Simulation summary

crystal & space group & system & method & remark & result \\
\hline
(101) facet of SiO2 (α-cristobalite) terminated by NH2 at an areal density of 4.9 nm⁻² & - & band of the N-C stretch of CH3 bonded to N (mixed with the N-C stretch of CH2 bonded to C and N; C-C stretch of CH3 bonded to C; the higher in wavenumber of 2 such; one mode per cell) at the reacting site after the step N-H* + Hf(NEtMe)4 → N-Hf(NEtMe)3* + HNEtMe, computational cell 1.6 nm² in area & rev-vdW-DF2 & not checked against measurements; one of several forms of this termination; the product may have lower forms & I_IR per cell (E ⊥ surface) 4.9 km/mol \\
lone niobium adatom at a close-packed Nb(110) step & - & - & transition-state theory on PBEsol & the same calculation in r2SCAN+rVV10 missed its lab check on barriers & single-path hop rate of a step-attached adatom along the step foot at 25 °C 1.1e+06 s⁻¹; single-path hop rate of a step-attached adatom along the step foot at 100 °C 2e+07 s⁻¹; single-path hop rate of a step-attached adatom along the step foot at 250 °C 5.5e+08 s⁻¹; single-path hop rate of a step-attached adatom along the step foot at 400 °C 3.4e+09 s⁻¹ \\
TaN & P-6m2 & Cl migration by the interstitial mechanism, at rest Cl takes a site of N and pushes that atom out, at the highest saddle for diffusion along [001], Cl next to 3 N and 6 Ta & DFT (r2SCAN) & - & shortest Cl-N interatomic distance 2.10 Å; shortest Cl-Ta interatomic distance 2.31 Å; shortest distance from Cl to any N site of the undistorted host lattice 1.67 Å; jump length of Cl 0.91 Å \\
non-crystalline Ga2O3 & - & Ga atom (bonded to 5 O; to 4 O without the defect; 2.84 Å from the defect) at an O vacancy (charge 0; the missing O was bonded to 3 Ga; nearest metals Ga at 1.4 Å, Ga at 1.5 Å, Ga at 2.8 Å, Ga at 3.2 Å and Ga at 3.3 Å) & DFT (r2SCAN) & such values missed their lab check; a learned potential made the glass & ⁷¹Ga quadrupolar coupling constant C_Q 19.1 MHz; EFG asymmetry parameter η 0.73 \\
silicon & No. 227 & Li_i at the Lomer dislocation, Burgers vector 1/2⟨110⟩, line along ⟨110⟩, glide plane (001), core structure: 5/7 ring, one defect per 15.4 Å of line & DFT (r2SCAN) & the crystal between the cell's cores is strongly sheared & nearest-neighbor distance of Li in bulk, q = +1 2.44 Å; Löwdin charge of Li in the bulk, charge state +1 0.75 e \\
amorphous In-Ga-Zn oxide (In:Ga:Zn = 3:1:1) & - & O atom (bonded to 3 In at 2.03 to 2.13 Å), defect-free, quenched sample 8 & DFT (r2SCAN) & such values missed their lab check; a learned potential made the glass & ¹⁷O C_Q 5.85 MHz; EFG asymmetry parameter η 0.66 \\
transition state of the gas-phase abstraction Rh(EtCp)(cod) + OH → Rh(cyclo[C(CH2CH2)CHCHCHCH])(cod) + H2O & - & doublet path; cod: 1,5-cyclooctadiene & ωB97X-D3(BJ) & - & magnitude of ν_imag 714 cm⁻¹; net Hirshfeld charge on the first reactant moiety 0.10 e; net unpaired spin population on the atoms from the first reactant 0.36 \\
a Si vacancy near the interface of Si2N2O on Si(001) & - & 0.9 Å into the Si from interface 2, at a site bonded to 1 N + 1 O + 2 Si, Fermi level at the VBM of Si, against Si & hybrid DFT (HSE06) & one site in one model; the carrier is trapped on other atoms nearby; not checked against measurements & E_f (q = -1) 3.48 eV \\
H scission step SiH3OC(CH3)(CHC(CH3)(O))* → SiH2OC(CH3)(CHC(CH3)(O))* + H* on the (100) facet of Ir & - & - & harmonic transition-state theory on rev-vdW-DF2 & this method missed its lab check on barriers; a lower, chelated state may have been missed; it probably has a faster way to split; the saddle is mainly another motion than the bond's breaking & log10 k_f(200 °C) in s⁻¹ 11.0; log10 k_f(300 °C) in s⁻¹ 11.2; log10 k_f(400 °C) in s⁻¹ 11.4 \\
La atom inserted into amorphous Al3O3N & - & q = +3, cell-to-cell mean & DD-PBE0 on r2SCAN geometries & not checked against measurements; a learned potential made the glass & diffusion barrier for 10 Å of travel starting at the global-minimum site 4.64 eV \\
gas-phase ligand exchange Ir(Me-amd)(CO)2 + Zn(C2H5)2 → Ir(C2H5)(CO)2 + Zn(Me-amd)(C2H5) & - & Me-amd: N,N'-dimethylacetamidinate & r2SCAN-D4//ωB97X-D3(BJ) & not checked against measurements; DFT didn't confirm the whole path; the saddle lies below the separated products; part of the path wasn't followed, so the barrier may be higher & singlet TS enthalpy at 298 K with respect to the isolated reactants -5.0 kJ/mol \\
TiSi2 grown by thermal ALD on Si-terminated C49 TiSi2(021) (lattice axes ordered a < c < b) with the pulse sequence Ti(CH3CH(CH3)O)4 → SiH3N(CH3)2 & - & doses: 10 Pa for 2 s then 100 Pa for 10 s, with 5 s purges & a mean-field microkinetic model on rev-vdW-DF2 (worse than guessing on published processes) & this model missed its lab check; growth from the precursor alone may be false; the model has no sink for the precursor's carbon, so any that stays limits growth; no growth of TiSi2, with solid C favoured; that may be false, as this functional puts deposition too far uphill & net growth per cycle (GPC) of Si at 100 °C 0.00 atoms/nm²; net growth per cycle (GPC) of Ti at 100 °C 0.00 atoms/nm²; net growth per cycle (GPC) of Si at 300 °C 0.00 atoms/nm²; net growth per cycle (GPC) of Ti at 300 °C 0.00 atoms/nm² \\
cubic gallium arsenide & - & vanadium at an interstitial site, ground-state configuration along the migration path & hybrid DFT (HSE06) & the same calculation in r2SCAN missed its lab check & ΔV_rel (q = +2, E_F = E_V) 13.1 Å³; V_rel (q = +2, E_F = CBM) 50.6 Å³ \\
Mo–O bond cleavage in MoO2(OH)-OMoO2OH (a cluster model of MoO3) by NH3 in aqueous solution & - & with 3 extra explicit water molecules and 1 M etchant, route where the new group first attaches to the metal & r2SCAN-D4/SMD//B3LYP-D4 & this method missed its lab check; the change with temperature is unreliable; B3LYP-D4 and ωB97M-V disagree, so the saddle may be misplaced; the metal has fewer neighbors than in many solids, so may react far more easily than its film; the metal may hold too few waters; ωB97M-V's barriers on metals are below measured ones; forms with a further bridge, which can be much lower, were left out & log10(k_Eyring/s⁻¹) per bond at 80 °C with 1 mol/L etchant 1.2 \\
Mo(110) with one threefold-site O atom per two top-layer Mo atoms (2×1 periodicity) & - & C atom (in C4H10O3P; bonded to 2 H, C and P) of reacted BuPO3H2 (split into C4H10O3P (on Mo) and H (on O)), adsorbate coverage of 0.55 per nm² & PBEsol ΔSCF on r2SCAN+rVV10 geometries & not checked against measurements; other products may be lower & core-level C 1s binding-energy shift (relative to C bonded to 2 H, C and P in gaseous BuPO3H2, after adding the adsorbate-free surface's work function) -0.45 eV \\
formation of SiHF2(ONH2) and SiH4 from SiHF2(SiH3) and NH2OH in aqueous solution & - & 1 M undissociated species in pure water, implicit solvent only & DLPNO-CCSD(T)/CBS//B3LYP-D4 plus ωB97M-V/SMD solvation & checked against only a few measurements & reaction Gibbs energy Δ_rG at 25 °C -115.2 kJ/mol \\
Cu2Al3 & No. 164 & freestanding 0.61-nm-diameter nanowire oriented along the [0001] direction, 10 atoms per unit cell, composition Al6Cu4, T = 300 K, transport along the wire axis & RPBE on rescaled r2SCAN geometries & not checked against measurements; partly reconstructed from the ideal cut & ballistic conductance G with a rigid -0.2 eV shift of the Fermi level 3.40 G₀; ballistic conductance G with a rigid -0.1 eV shift of the Fermi level 1.46 G₀; ballistic conductance G with a rigid +0.1 eV shift of the Fermi level 0.520 G₀; ballistic conductance G with a rigid +0.2 eV shift of the Fermi level 2.31 G₀ \\
a-In-Ga-O (cation ratio In:Ga = 1:5) & - & nearest metal to an H on metal at an O vacancy holding one H (charge +1) & r2SCAN ΔSCF & not checked against measurements; a learned potential made the glass; some sites aren't minima in HSE06; some sites include a lasting rearrangement of the glass & site-to-site variation (1σ) in the Ga 2p core-level shift across the 24 sites where the atom in question is Ga 0.34 eV \\
adsorbate-free (111) surface of CoSi2 with Si/Co/Si as its top three atomic layers & - & surface Co atom (bonded to 7 Si, and to Cl of the adsorbate; 0.5 Å below the adsorbate-free surface's top heavy atom; one of 2 alike) beside reacted SnCl4 (split into Cl2Sn (on Co and Si) and 2 × Cl (on Co and Si)), adsorbate coverage of 0.91 per nm² & RPBE ΔSCF on r2SCAN+rVV10 geometries & its lab check passed, but had no case like this; its calibration, in a metal, may not carry over; other products may be lower & Co 2p3/2 BE (vs. E_F, one-point calibration to experiment) 778.38 eV \\
bare wurtzite ZnO(10-10) & - & ordered monolayer of the phosphonic acid C11H25O4P (R-PO(OH)2 → RPO3H* + H*, R = 11-hydroxyundecyl, H* on a surface anion), 3.98 molecules per nm², 2 per cell & rev-vdW-DF2 & this kind of calculation missed its lab check; such changes were mostly too negative; a proton has passed between the heads, so the equation gives their average form & coating-induced vacuum level shift without band bending 0.77 eV \\
aqueous cleavage of the Si-N bond of SiCl(OH)2-NHSiH3 (a cluster model of nitride with leftover Cl) by OH⁻ with N(CH3)4⁺ & - & associative route in 1 M pre-associated etchant with 3 extra explicit solvent waters, an alternative to the lowest-lying route located & LC-ωPBE-D3(BJ)/SMD//B3LYP-D4 & this method missed its lab check; ωB97M-V's Si-N barriers are far below those from measured etch rates & effective activation Gibbs energy at 25 °C (maximum rise above the lowest preceding minimum, reactants included) 71.4 kJ/mol \\
wurtzite gallium nitride & No. 186 & Hg atom occupying a Ga lattice site, charge 0, spin 1/2, about Cs symmetry, nucleus: Hg with 4 N at 2.17 to 2.32 Å, part of the defect, 2.32 Å from the atom with the most spin & DD-PBE0 on HSE06 geometries & - & N↑ − N↓ in the atom's Voronoi cell 0.079 electrons \\
gaseous Ti(NMe2)3(O2CH) & - & name: tris(dimethylamido)(formato)titanium & G0W0@ωB97X-D3(BJ)//ωB97X-D3(BJ) & not checked against measurements & E_B of occupied level 1 (numbered from the HOMO, degenerate levels grouped) 8.1 eV; E_B of occupied level 2 (numbered from the HOMO, degenerate levels grouped) 8.4 eV; E_B of occupied level 3 (numbered from the HOMO, degenerate levels grouped) 10.8 eV; E_B of occupied level 4 (numbered from the HOMO, degenerate levels grouped) 11.0 eV; E_B of occupied level 5 (numbered from the HOMO, degenerate levels grouped) 11.3 eV; E_B of occupied level 6 (numbered from the HOMO, degenerate levels grouped) 11.5 eV \\
germanium-doped Zn2SnO4 (P4122) (Ge on 3.12% of Zn sites, 7.7 × 10²⁰ Ge atoms per cm³) & - & neutral dopants periodically arranged on sites of symmetry 2 with 6-fold oxygen coordination, undoped lattice constants from r2SCAN, SOC omitted & DFT (r2SCAN) & the same calculation in HSE06 missed its lab check; another form is close in energy, and other methods may prefer it & computed E_g(doped) − E_g(undoped), taken between host-like band edges -0.136 eV \\